| Compound | Space group | Case | Method | Remark | Principal ²⁹Si hyperfine value (smallest in size) [MHz] | Principal ²⁹Si hyperfine value (middle in size) [MHz] | Principal ²⁹Si hyperfine value (largest in size) [MHz] |
|---|---|---|---|---|---|---|---|
| 4H-SiC | P63mc | Al on Si's site next to Be on Si's site, 4H polytype, charge -1, spin 1, on the hexagonal site of Si and the hexagonal site of Si, about C1 symmetry, nucleus: Si with 4 C at 1.86 to 1.90 Å, 1.86 Å from the atom with the most spin | hybrid DFT (HSE06) | the ground state is unsure; the isotropic part lacks core polarization | 12.2 | 13.6 | 14.4 |
| beta-Si3N4 | - | mercury atom occupying a silicon lattice site (HgSi), charge -1, spin 1/2, about Cs symmetry, nucleus: Si with 4 N at 1.69 to 1.73 Å, 1.69 Å from the atom with the most spin | hybrid DFT (HSE06) | the isotropic part lacks core polarization | 6.84 | 13.5 | 13.7 |
| diamond cubic Si | - | silver–hydrogen complex (Ag_{Si}–H_{i}), charge 0, spin 1, about C3v symmetry, nucleus: Si with 1 H at 1.49 Å and 3 Si at 2.33 Å, 4.29 Å from the atom with the most spin | hybrid DFT (HSE06) | not fully relaxed; the isotropic part lacks core polarization | 3.70 | 3.70 | 4.55 |
| quartz (SiO2) | P3221, No. 154 | zirconium–oxygen complex (Zr_{Si}–O_{i}), charge +1, spin 1/2, about C1 symmetry, nucleus: Si with 4 O at 1.60 to 1.62 Å, 3.61 Å from the atom with the most spin | hybrid DFT (HSE06) | the isotropic part lacks core polarization | 0.14 | 0.98 | 1.09 |